First-principles data

[HSE] CSi7 (Pmm2, no. 25), -0.8% [100] uniaxial strain: theoretical band gap = 0.0 eV